Within DFT-r2SCAN, an O atom (bonded to 2 In, 1 Ga and 1 Zn; 3.96 Å from the defect) at interstitial H (charge -1; as a hydroxyl; nearest metals Zn at 2.4 Å, Zn at 2.5 Å, In at 2.6 Å, In at 2.8 Å and In at 3.0 Å) in amorphous phase of In-Ga-Zn-O with 2:1:1 cation stoichiometry (remark: not checked against measurements; a learned potential made the glass; metals trap two of the electrons, and in HSE06 such forms are almost never as stable as charge +1; without the cell's charged background, about 0.2 eV higher per unit of positive charge; with the core hole its sign may differ) is found to have an initial-state ΔBE(O 1s) vs. the O mean in the defect-free film of 0.20 eV and an O 1s binding energy shift in the initial-state approximation, relative to the same atom without the defect of -0.05 eV.

the gas-phase dissociative ionization e⁻ + AlH(PH3) → AlH + PH3⁺ + 2 e⁻ was studied in B2GP-PLYP-D3(BJ)//ωB97X-D3(BJ) (remark: not checked against measurements), where its thermodynamic threshold energy at 0 K equals 9.93 eV.

Within harmonic transition-state theory on RPBE//rev-vdW-DF2, the reaction CH2CHCCH2* + O* → CH2CHCCH* + OH* on Mo(110) (remark: a lower path, on which other bonds change too, may exist) is found to have a common logarithm of the rate constant of the forward reaction in s⁻¹ per site, at 200 °C and unit coverages of -2.7, a common logarithm of the rate constant of the forward reaction in s⁻¹ per site, at 300 °C and unit coverages of 0.2, a common logarithm of the rate constant of the forward reaction in s⁻¹ per site, at 400 °C and unit coverages of 2.2 and a log10 of the reverse rate coefficient in s⁻¹ per surface site at 300 °C, for unit coverages of the reacting species of 3.7.

Within LAK on r2SCAN geometries, an In atom (bonded to 5 O; 2.57 Å from the defect) at an O vacancy holding two H (charge +2; as one H on metal and a hydroxyl; the missing O was bonded to 3 In; nearest metals In at 2.0 Å, In at 2.2 Å, In at 2.2 Å, Ga at 3.0 Å and Zn at 3.1 Å) in amorphous In-Ga-Zn oxide (In:Ga:Zn = 4:2:3) (remark: such values missed their lab check, which had only other elements; a learned potential made the glass) is found to have a ¹¹⁵In nuclear quadrupole coupling constant (C_Q) of -225 MHz.

the aqueous cleavage of the Ge-O bond of Ge(GeH3)3-OH (a cluster model of germanium) by H2O2 (keeping its O-O bond) (3 further explicit waters, etchant at 1 mol/L, associative path) was studied in ωB97M-V/C-PCM//B3LYP-D4 (remark: this method missed its lab check), where its G_rel of the reactant complex (RC) at 25 °C, with the infinitely separated reactants set to zero equals 21.8 kJ/mol, its ΔG_TS1 vs. isolated reactants (Ge–O bond making plus 2 H transfers, T = 25 °C) equals 111.3 kJ/mol, its free energy of the adduct intermediate relative to the isolated reactants at 25 °C equals 113.5 kJ/mol, its G_rel of the second TS (Ge–O bond rupture with 2 H transfers, 25 °C, isolated reactants = 0) equals 110.7 kJ/mol and its Gibbs free energy of the product complex relative to the separated reactants at 25 °C equals 31.4 kJ/mol.

Within r2SCAN+rVV10, polar orthorhombic HfO₂ (space group 29) with cation-site Eu at 6.25% and compensating O vacancies on 1.56% of the O sublattice (stress-free, one quasi-random Hf30Eu2O63 cell, single domain, axis 1 the long one and 3 along the polarization as counted from fluorite) (remark: not checked against measurements) is found to have a piezo coefficient d33 of -2.4 pm/V, a piezo coefficient d31 of -2.2 pm/V, a piezo coefficient d32 of -2.2 pm/V, a piezo coefficient d15 of -2.5 pm/V, a piezo coefficient d24 of 6.5 pm/V and an effective piezoelectric coefficient d33,f of a clamped film along c of -3.83 pm/V.

Within optB88-vdW//rev-vdW-DF2, surface decomposition of CHCHCHC* to CCHCHC* + H* on the Si termination of NbSi₂(101̄2) (remark: the same calculation in rev-vdW-DF2 missed its lab check) is found to have an intrinsic activation energy of the surface step, from the adsorbed reactant of 0.86 eV.

A surface Si atom (bonded to 4 Ni and Si, and to C of the adsorbate; 0.1 Å above the adsorbate-free surface's top heavy atom) beside intact adsorbed MgCp2 on clean (010) face of orthorhombic NiSi (Pnma, shortest axis b) (coverage 0.89 per nm²) was studied in r2SCAN+rVV10 (remark: the thin slab distorts; the surface is metastable, as it has a lower form; partly dissociated, with a bond stretched by over 18%; at best metastable, as a reacted form is lower), where its min. Si-Ni bond distance equals 2.29 Å, its longest Si-Ni bond distance equals 2.43 Å, its interatomic distance between bonded Si atoms equals 2.52 Å and its bond length between surface Si and adsorbate C equals 2.00 Å.

Pt at the Cu/TiN coincidence phase boundary with (111) planes facing each other and N-terminated TiN (one solute atom per 0.66 nm², matched at 4:3 surface cells, rotated by 30°, TiN strained by -2.4% and -2.4%) was studied in RPBE (remark: not checked against measurements; an idealized interface, with no sites tried inside the TiN), where its segregation energy at the most stable site, relative to a substitutional site in bulk Cu (negative = favorable segregation) equals -0.02 eV.

Within transition-state theory on optB88-vdW//r2SCAN+rVV10, the reaction O-H* + HfCp(NMe2)3 → O-Hf(C5H5)(NMe2)2* + HNMe2 (HfCp(NMe2)3 = (cyclopentadienyl)tris(dimethylamido)hafnium) at a full inhibitor layer of methanesulfonic acid (bound by MeSO3H + OH* → CH3SO3* + H2O; 3.4 per nm²), less one molecule per cell, on a-SiO₂ with an OH site density of 4.1 sites/nm² (1.45 nm² cell, gas at 10 Pa) (remark: not checked against measurements; a spectator ligand has slipped on or left its metal; an unconfirmed saddle; one patch of a glass that a learned potential made; the slab has a lower form; with estimated vibrations) is found to have a log10 of the net rate per site in s⁻¹ at 150 °C, ignoring competing reactions of -0.5, a log10 of the net rate per site in s⁻¹ at 250 °C, ignoring competing reactions of -1.5 and a log10 of the net rate per site in s⁻¹ at 350 °C, ignoring competing reactions of -2.2.

A vacancy of O in HfSiO4 (I41/amd) (net spin 0 μB at charge 0 and 1 μB at charge -1) was studied in r2SCAN + one-dimensional multiphonon theory with HSE06 coupling (remark: one charge is never the lowest (negative U); the carrier changes its orbital on the way; from an extrapolated curve; near or past the s-wave limit, so it only shows fast capture; depends on where the coupling is taken; such values missed their lab check badly, and real capture can be far faster), where its electron trapping cross-section at room temperature, direct multiphonon mechanism, trap charge 0 before capture equals 4.3e-16 cm².

Within LAK on r2SCAN geometries, a Zn atom (bonded to 4 O; 2.30 Å from the defect) at interstitial H (charge +1; as a hydroxyl; nearest metals Zn at 2.3 Å, Zn at 2.4 Å, Zn at 2.5 Å, Zn at 2.7 Å and Zn at 3.0 Å) in gallium zinc oxide (amorphous, 1 Ga per 5 Zn) (remark: such values missed their lab check; a learned potential made the glass) is found to have a ⁶⁷Zn quadrupolar coupling constant C_Q of -27.8 MHz.

An aluminum vacancy (V(Al)) in rhombohedral perovskite LaAlO₃ (in its lowest form at each charge) was studied in DFT-r2SCAN (remark: rough, as the host's stress is far from linear; not checked against measurements), where its relaxation volume ΔV_rel of the -3 charge state, Fermi energy at the valence band edge equals 9.3 Å³, its defect relaxation volume in charge state -3 at EF = E_CBM equals 12.1 Å³, its strain derivative of the defect formation energy, dE_f/dε, for biaxial tension in the (001) plane, q = -3, EF at the VBM equals -168 meV/% and its slope of defect formation energy vs. tensile strain, uniaxial stress along [100], charge -3, Fermi level at the valence band edge equals -38 meV/%.

Within HSE06-D3//r2SCAN+rVV10, RuCp2 adsorbed on Si(100)-(2×1), with one H on each dimer atom (coverage 0.85 per nm², intact) (remark: not checked against measurements) is found to have an electronic adsorption energy ΔE_ads, exothermic negative of -0.65 eV.

Within rev-vdW-DF2, N adatom layer on the (211) face of rhodium (1.07 nm² cell) (remark: the surface itself rearranges) is found to have a WF at 9.4 per nm² of 5.69 eV, an average net Bader charge on each adsorbate at 9.4 nm^-2 of -0.72 e, a WF at 13.1 per nm² of 5.97 eV, an average net Bader charge on each adsorbate at 13.1 nm^-2 of -0.68 e, a WF at 18.7 per nm² of 6.16 eV and an average net Bader charge on each adsorbate at 18.7 nm^-2 of -0.68 e.

An O atom (bonded to 4 Zn; 3.81 Å from the defect) at interstitial H (charge -1; as a hydroxyl; nearest metals Ga at 2.3 Å, Zn at 2.4 Å, Ga at 2.7 Å, Ga at 2.8 Å and Zn at 2.9 Å) in gallium zinc oxide (amorphous, 1 Ga per 2 Zn) was studied in DFT-r2SCAN (remark: not checked against measurements; a learned potential made the glass; metals trap two of the electrons, and in HSE06 such forms are almost never as stable as charge +1; without the cell's charged background, about 0.2 eV higher per unit of positive charge; with the core hole its sign may differ), where its initial-state ΔBE(O 1s) vs. the O mean in the defect-free film equals 0.41 eV and its O 1s binding energy shift in the initial-state approximation, relative to the same atom without the defect equals 0.28 eV.

Within HSE06 on r2SCAN geometries, an O atom (bonded to 1 In and 3 Zn; 3.74 Å from the defect) at interstitial H (charge -1; as H on metal; nearest metals Zn at 1.6 Å, In at 2.0 Å, Zn at 3.0 Å, Ga at 3.1 Å and Zn at 3.2 Å) in amorphous In-Ga-Zn oxide (In:Ga:Zn = 5:1:6) (remark: such values missed their lab check; a learned potential made the glass; usually not the lowest form at this charge) is found to have a ¹⁷O quadrupolar coupling constant C_Q of -2.94 MHz.

Within DFT-HSE06, NbRh (Pmma, No. 51) (r2SCAN structure, axes b < c < a) is found to have a ballistic conductance per unit area across the (111) plane of 0.999 ×10¹⁵ S/m².

Within DFT-HSE06, a germanium vacancy complexed with the oxygen interstitial (V(Ge)–Oᵢ) in zinc blende SiGe (an ordered alloy, in its lowest form at each charge) (remark: not checked against measurements) is found to have a formation energy change ΔE_form of the defect in charge state 0 for a -1.5% hydrostatic change in cell volume of -153 meV, a formation energy change ΔE_form of the defect in charge state 0 for a +1.5% hydrostatic change in cell volume of 133 meV, a ΔEf at -2% biaxial strain in the (001) plane, lowest-energy defect orientation, q = 0 of -775 meV, a ΔEf at +2% biaxial strain in the (001) plane, lowest-energy defect orientation, q = 0 of -2 meV, a ΔE_form (-1% strain, uniaxial stress ∥ [110], q = 0, most stable orientation) of -189 meV and a ΔE_form (+1% strain, uniaxial stress ∥ [110], q = 0, most stable orientation) of 1 meV.

atomic N adsorbed on bare θ-TaN(0001), ending in Ta (coverage 1.12 per nm²) was studied in r2SCAN+rVV10 in VASP (remark: this method missed its lab check; the surface is metastable, as it has a lower form), where its electronic adsorption energy ΔE_ads, exothermic negative equals -7.78 eV and its binding energy relative to ½ N₂ (negative = more stable than ½ N₂) equals -3.00 eV.

interstitial nitrogen just below the silicon-terminated (111) surface of C54-phase TiSi₂ (axes a < b < c, the most weakly bound atom of an adsorbed layer of 4.4 N atoms/nm² (3 per cell), with the others left on the surface, most stable site up to 2.15 Å deep) was studied in rev-vdW-DF2 (remark: the clean surface is partly reconstructed), where its largest atomic displacement in the host lattice caused by all the cell's nitrogen atoms together equals 0.89 Å and its elastic energy stored in the cell's host lattice by all its nitrogen atoms equals 2.40 eV.

Within HSE06 ΔSCF, an O atom (bonded to 2 Si at 1.65 to 1.66 Å with an angle of 140°; 1.7 Å from the defect's centre; at the Si/SiO2 interface at the channel's lower face) at a Si dangling bond (backed by two Si and one O) (charge 0; spin moment 1 μB; 0.4 Å into the Si from the Si/SiO2 interface at the channel's lower face) in a stack of La-doped HfO2/SiO2 on Si(001) (remark: atoms' shifts narrowly missed their lab check; one small model of the interface; the mean of any spin-split line) is found to have an O 1s binding energy shift with respect to the average peak position within the amorphous SiO₂ on top of the channel without the defect of -1.32 eV.

Within r2SCAN (VASP), Sc replacing In at the coherent twin interface with (111) twin plane in InP (F4̄3m, No. 216) (a rotation twin, charge 0, relative to its site in the bulk) (remark: not checked against measurements) is found to have a segregation energy E_seg (negative if favourable) in locally hexagonal stacking, 1.3 Å from the fault centre on the anion-face side of -0.031 eV, an E_seg (cubic stacking, 2.1 Å from the fault midplane toward the cation face) of -0.023 eV, an E_site (cubic stacking, 4.7 Å from the fault midplane toward the anion face) of -0.005 eV and an E_seg (cubic stacking, 5.6 Å from the fault midplane toward the cation face) of 0.001 eV.

CrB-type ZrAl (Cmcm, No. 63) (averaged over orientations, single crystal with fully diffuse surfaces) was studied in RPBE + a Boltzmann size-effect model (remark: not checked against measurements; its bulk resistivity comes from a calculation that missed its lab check), where its thin-film resistivity at 295 K and 5 nm thickness equals 61.5 μΩ·cm, its thin-film resistivity at 295 K and 10 nm thickness equals 52.0 μΩ·cm, its thin-film resistivity at 295 K and 20 nm thickness equals 47.4 μΩ·cm and its thin-film resistivity at 295 K and 50 nm thickness equals 44.8 μΩ·cm.